Simulation summary

formula & space group & system & theory & electronic density of states near the Fermi level (within about 0.4 eV) [states/eV per atom] \\
\hline
marcasite-type ruthenium dinitride & - & substitutional Zn impurity at the Ru site ($\mathrm{Zn_{Ru}}$), 1 in 8 & GGA-PBEsol & 0.399 \\
tetragonal strontium platinum gold germanide (Sr$_{2}$Pt$_{3}$AuGe$_{4}$) & P$\bar{4}$m2, tetragonal & substitutional Ag impurity at the Au site ($\mathrm{Ag_{Au}}$), 1 in 4 & HSE & 0.349 \\
monoclinic rubidium arsenide (Rb$_{3}$As$_{2}$) & C2/c, monoclinic & substitutional Ca impurity at the Rb site ($\mathrm{Ca_{Rb}}$) (10-fold site), 1 in 18 & r²SCAN & 0.745 \\
B2 PdCu & Pm-3m & Ge substituting for Cu, 1 in 16 & LDA & 0.667 \\
monoclinic La-Ag-Cu compound La$_{8}$AgCu$_{2}$ & C2/m, monoclinic & - & HISS & 0.795 \\
triclinic Ta-Ru-Al compound Ta$_{2}$Ru$_{5}$Al$_{3}$ & P$\bar{1}$, triclinic & - & GGA-PBEsol & 0.397 \\
TiWAl6 & C2/m & neutral Al vacancy (next to 8 Al, 3 Ti and 1 W), 24-atom cell & rev-vdW-DF2 & 0.405 \\
hexagonal lanthanum palladium silver germanide (La$_{2}$PdAgGe$_{2}$) & P$\bar{6}$m2, hexagonal & neutral interstitial N ($\mathrm{N_{i}}$), 24-atom cell & r²SCAN & 0.540 \\